YIrAsO (space group P4/nmm), neutral N interstitial, 32-atom cell by vdW-DF3-opt1 → D(E) averaged from about 0.4 eV below to about 0.4 eV above E$_{F}$ 0.224 states/eV per atom
ordered Hg$_{0.2}$Zn$_{0.8}$Te (space group #119) by r²SCAN+D3(BJ)+SOC → electron effective mass m* 0.08 mₑ
Mg4Pt2GaSi (space group P-6m2), neutral Pt-on-Ga antisite, 32-atom cell by HSE06 (remark: doubtful) → D(E) averaged from about 0.4 eV below to about 0.4 eV above E$_{F}$ 0.224 states/eV per atom
Ca$_{2}$LaIr (space group #62) by PET-MAD-S 1.6 (machine-learned potential) (remark: without LO-TO splitting) → highest-frequency Γ mode without LO–TO splitting 215 cm^-1
YInSe$_{2}$ (space group #166), Hf-for-Y substitution, 1 in 7 by LDA (remark: doubtful: it includes the strain energy of another functional's geometry) → substitution energy E$_{sub}$ 2.1 eV
ordered Cs$_{0.5}$K$_{0.5}$AgF$_{3}$ (space group #97) by SevenNet-l3i5 (machine-learned potential) (remark: doubtful) → formation energy referenced to the I4/mcm phases of CsAgF$_{3}$ and KAgF$_{3}$ 2.288 meV/atom
Bi$_{3}$Se$_{3}$O (space group #176) by vdW-DF3-opt2 (remark: doubtful) → D(E) averaged from about 0.4 eV below to about 0.4 eV above E$_{F}$ 0.324 states/eV per atom
Sn$_{3}$PbSSe$_{2}$Te (space group #139) by r²SCAN → ρ 6.399 g cm⁻³, nearest-neighbor distance averaged over all atoms 2.966 Å, cell length a 6.128 Å, c-axis length 24.36 Å, average distance from Sn to its 6 nearest neighbors 3.054 Å, average distance from Pb to its 6 nearest neighbors 3.071 Å
ZrPd$_{7}$As$_{2}$ (space group #139), (100)-oriented surface, 6.1 Å film by r²SCAN → nearest-neighbor distance averaged over all atoms 2.550 Å, height difference between the highest and lowest nuclei in the film 4.146 Å, shortest interatomic distance 2.466 Å
orthorhombic PtSi (space group Pnma) by HSE06 → D(E) averaged from about 0.4 eV below to about 0.4 eV above E$_{F}$ 0.192 states/eV per atom
Mg3Rh2NiIn3 (space group P-62m), neutral In-on-Mg antisite, 27-atom cell by PBEsol → D(E) averaged from about 0.4 eV below to about 0.4 eV above E$_{F}$ 0.459 states/eV per atom
Ti3NiAg2Al15 (space group Cm) by MACE-MPA-0 (machine-learned potential) → V/N 16 Å³/atom